compound, case, functional, remark, "base-10 logarithm of the equilibrium fractional coverage of the intact adsorbate at 250 °C, without reactions"
amorphous Al2O3 surface bearing 7.2 OH groups per nm², "Mo(C6H6)2 adsorbed on a full inhibitor layer of acetic acid (bound by AcOH + OH* → C2H3O2* + H2O; 5.4 per nm²), less one molecule per cell,, 1.11 nm² cell, gas at 10 Pa", transition-state theory on r²SCAN+rVV10, not checked against measurements; a structure isn't fully relaxed; one patch of a glass that a learned potential made; the reference layer relaxed to a lower form; the slab has a lower form; with estimated vibrations, -5.9
"Si0.5Ge0.5(100)-(2×1), with one H on each dimer atom", "(dimethylamino)trimethylsilane adsorbed, 1.22 nm² cell, gas at 10 Pa", transition-state theory on rev-vdW-DF2//r²SCAN+rVV10, not checked against measurements; one random arrangement of the alloy, -9.1
Co(0001) (clean surface), "HfCl4 adsorbed on a full inhibitor layer of butanethiol (bound by BuSH → C4H9S* + ½ H2; 6.1 per nm²), 1.47 nm² cell, gas at 10 Pa", transition-state theory on optB88-vdW//r²SCAN+rVV10, not checked against measurements; with estimated vibrations, -9.6
(0001) surface of β-Si3N4 with 6.0 OH and 6.0 NH groups per square nanometre, "tricarbonyl(trimethylenemethane)ruthenium adsorbed on a full inhibitor layer of (dimethylamino)trimethylsilane (bound by SiMe3(NMe2) + H* → SiC3H9* + C2H7N; 2.0 per nm²), 1.50 nm² cell, gas at 10 Pa", transition-state theory on optB88-vdW//r²SCAN+rVV10, not checked against measurements; the slab has a lower form; with estimated vibrations, -9.1